Calculated properties

| crystal | space group | system | functional | remark | result |
|---|---|---|---|---|---|
| a shorted capacitor of polar (Pca21) ZrO2 (111) between N-ended WN(0001) electrodes | - | 6 cation planes thick, NiAs-type WN strained to fit the film, abrupt single-domain model, polarization counted from cubic fluorite | r²SCAN+rVV10 | this method missed its lab check; an electrode reconstructed; includes any change in the interface's bonding | switching-induced shift of the electron injection barrier (P away from minus toward the electrode) 0.92 eV; electron barrier change ΔΦ_n upon switching, scaled to the thick-film limit (polarization away from the electrode minus toward it) 2.09 eV; effective screening length of the metal–ferroelectric interface 0.293 Å |
| three-layer MoSe2/MoSe2/WSe2 van der Waals heterostructure in the AbA BaB AcA configuration (listed from the bottom up) | - | sites lettered from the bottom, anions in capitals, strained to a common lattice | r²SCAN+rVV10 | not checked against measurements | vdW gap d_vdW between layers 1 and 2 from the bottom (atomic plane to atomic plane) 3.254 Å; vdW gap d_vdW between layers 2 and 3 from the bottom (atomic plane to atomic plane) 3.271 Å |
| gaseous MoOCl(NEtMe) | - | name: chloro(ethylmethylamido)oxomolybdenum | B2GP-PLYP-D3(BJ)//ωB97X-D3(BJ) | not checked against measurements; a ground state's spin is unsure; spin-contaminated | adiabatic ionization energy 7.39 eV |
| one Ir atom on free-standing monolayer 1H-WSe2 with two neighbouring Se vacancies in the upper face | - | - | rev-vdW-DF2 on r²SCAN+rVV10 geometries | not checked against measurements; from below, a trap on the path costs more to leave | out-of-plane diffusion barrier across the sheet from the top side, from the landing site 3.48 eV; energy barrier for penetration through the sheet from below, measured from the landing site 0.07 eV |
| α-GeTe | - | Au replacing Ge (Au(Ge)) | HSE06 + a hydrogenic model with r²SCAN's band mass | spin-orbit coupling matters here, and is left out; less sure for a partly filled d or f shell; this method missed its lab check | (0/−1) thermodynamic transition level above the valence band edge 0.00 eV; (0/−1) thermodynamic transition level below the conduction band edge 0.73 eV |
| α-Si3N4 | P31c | C on Si's site, on the 6c site with 4 N neighbours at a mean 1.74 Å, with the pure elements as reservoirs | r²SCAN with HSE06 band edges | not checked against measurements | defect formation energy at mid-gap 5.86 eV; lowest-formation-energy charge state at midgap 0.00 e |
| 4H-SiC | P63mc | F on C's site next to a vacancy of C, 4H polytype, charge +3, on the C site with 4 Si at 1.89 Å and the C site with 4 Si at 1.88 to 1.90 Å, atom: F with 3 Si at 1.83 to 2.28 Å, part of the defect | HSE06 ΔSCF on r²SCAN geometries | such values missed their lab check, which had only other elements | F 1s core-level shift with respect to F_C in the +1 charge state 0.84 eV |
| bare Mo(110) | - | F atom (in F4Mo; bonded to Mo) of reacted MoF6 (split into F4Mo (on Mo) and 2 × F (on Mo)), coverage 0.89 per nm² | PBEsol ΔSCF on r²SCAN+rVV10 geometries | its lab check passed, but had no case like this; other products may be lower | BE(F 1s) relative to the Fermi edge with single-line experimental calibration 683.91 eV |
| amorphous oxide with a metal composition of In:Ga:Zn = 1:3:2 | - | Ga atom (bonded to 4 O; 3.91 Å from the defect) at an O vacancy (charge +2; the missing O was bonded to 2 In and 2 Zn; nearest metals In at 2.0 Å, In at 2.2 Å, Zn at 2.7 Å, Zn at 3.2 Å and Zn at 3.7 Å) | r2SCAN | not checked against measurements; a learned potential made the glass; without the cell's charged background, about 0.2 eV higher per unit of positive charge; with the core hole its sign may differ | ΔE_B(Ga 1s, initial state) with respect to the pristine-film Ga average -0.20 eV; initial-state Ga 1s core-level binding energy shift relative to the same atom in the defect-free structure -0.09 eV |
| clean amorphous InGaZnO4 | - | Ti atom (bonded to 4 N, and to O of the surface) of intact adsorbed Ti(NMe2)4, coverage 0.86 per nm² | HSE06 ΔSCF on r²SCAN+rVV10 geometries | its lab check passed, but had no case like this; one small patch, and a learned potential made the glass; its calibration, in a metal, may not carry over; at best metastable, as a reacted form is lower; less sure for a transition metal in a compound | Ti 2p3/2 core-level binding energy (CLBE, from the surface's pre-adsorption vacuum level, aligned to one measured peak) 462.17 eV |
| amorphous HfO2 with 6.7 OH per nm² | - | Cl atom (bonded to Hf, and to Hf of the surface) of intact adsorbed HfCl4, coverage 0.84 per nm² | HSE06 ΔSCF on r²SCAN+rVV10 geometries | its lab check passed, but had no case like this; one small patch, and a learned potential made the glass | Cl 2p3/2 core-level binding energy (CLBE, from the surface's pre-adsorption vacuum level, aligned to one measured peak) 203.23 eV |
| a-HfO2/a-Al2O3 stack | - | Hf atom (bonded to 5 O at 1.98 to 2.25 Å; 2.3 Å from the defect's centre; 2.0 Å into the amorphous HfO2 from the interface) at an O vacancy (charge +2; 3.1 Å into the amorphous HfO2 from the interface) in a stack | r²SCAN ΔSCF on HSE06 geometries | atoms' shifts narrowly missed their lab check; one small model of the interface; the frozen core made Hf's shifts 21% too large in test molecules | Hf 4f binding energy shift with respect to the same atom without the defect 1.21 eV |
| SiClF3/Mo3Si(110) (Si-terminated) | - | - | r²SCAN+rVV10//rev-vdW-DF2 | the same calculation in rev-vdW-DF2 missed its lab check | adsorption energy E_ads (negative = bound) -0.33 eV; energy of formation from HF(g), SiH4(g), HCl(g) and H2(g) -5.31 eV |
| lithium tantalum nitride (Li2Ta3N5) | C2/m | r2SCAN structure, axes b < c < a | LAK + Boltzmann transport with a constant mean free path | the same calculation in r2SCAN missed its lab check; so anisotropic that a polycrystal's value can lie far from the mean | apparent carrier concentration from the magnitude of the mean Hall coefficient at 295 K 1.27 ×10²² cm⁻³; Hall mobility μ_H at 295 K per nanometer of mean free path 2.17 cm²/(V s) |
| wurtzite-type AlN with indium substituted on 33.3% of the cation sites | - | (0001) film at +1% biaxial strain, one quasi-random Al32In16N48 cell | LDA | not checked against measurements | open-circuit longitudinal sound velocity along the c axis 8.21 km s⁻¹ |
| gallium dangling bond back-bonded to three arsenic atoms near the interface of Al2O3 with the (110) surface of In0.5Ga0.5As | - | 1.1 Å into the In0.5Ga0.5As from interface 1, the upper (110) face of In0.5Ga0.5As against Al2O3 | HISS | one site in one model; one charge is only metastable; a charge may be bound only by the small cell; the same calculation in HSE06 failed its lab check on Si and SiC | (+1/-1) charge transition level above the VBM of In0.5Ga0.5As 1.12 eV; (0/-1) charge transition level above the VBM of In0.5Ga0.5As 1.06 eV |